Calculated properties

Formula & Symmetry & Functional & Refr. index & Double refraction & experimental value \\
\hline
alpha-AlCuCl$_{4}$ & - & r2SCAN, of the electrons alone, at long wavelengths & 1.708 & 0.039 & - \\
rock-salt KF & - & r2SCAN, of the electrons alone, at long wavelengths & 1.391 & 0.000 & refractive index 1.352 (cubic) \\
ZnPtC$_{4}$N$_{4}$ & Cccm, orthorhombic & r2SCAN, of the electrons alone, at long wavelengths & 1.715 & 0.225 & - \\
ordered Rb$_{0.75}$Na$_{0.25}$F & R$\bar{3}$m, rhombohedral & r2SCAN, of the electrons alone, at long wavelengths & 1.425 & 0.000 & - \\
CuLaTeSe & P2$_{1}$/m, monoclinic & r2SCAN, of the electrons alone & 3.173 & 0.289 & - \\
KBH$_{4}$ & R3m, rhombohedral & r2SCAN, of the electrons alone, at long wavelengths & 1.437 & 0.002 & KBH4 (Fm-3m): refractive index 1.494 \\
TaAcSiO$_{6}$ & P312, trigonal & r2SCAN, of the electrons alone, at long wavelengths & 1.932 & 0.077 & - \\
Ti$_{2}$Ba$_{3}$GeO$_{9}$ & Cm, monoclinic & r2SCAN, of the electrons alone & 2.307 & 0.031 & - \\
BiPSe$_{2}$S$_{2}$ & P$\bar{1}$, triclinic & r2SCAN, of the electrons alone & 2.754 & 0.697 & - \\
OsCaBaH$_{6}$ & F$\bar{4}$3m, cubic & r2SCAN, of the electrons alone, at long wavelengths & 2.061 & 0.000 & - \\
InIrNbLi & F$\bar{4}$3m, cubic & r2SCAN, of the electrons alone, at long wavelengths & 4.740 & 0.000 & - \\
ZrSnF6 & R-3 & r2SCAN, of the electrons alone, at long wavelengths & 1.540 & 0.009 & - \\
Mo$_{2}$WRb$_{2}$O$_{10}$ & P2$_{1}$2$_{1}$2$_{1}$, orthorhombic & r2SCAN, of the electrons alone, at long wavelengths & 1.840 & 0.227 & - \\
RbSc2NTe2 & P4/mmm & r2SCAN, of the electrons alone, at long wavelengths & 2.891 & 0.629 & - \\
HfBeF$_{6}$ & C2/c, monoclinic & r2SCAN, of the electrons alone, at long wavelengths & 1.443 & 0.044 & - \\
Li2GeS3 & C2/m & r2SCAN, of the electrons alone, at long wavelengths & 2.624 & 0.307 & - \\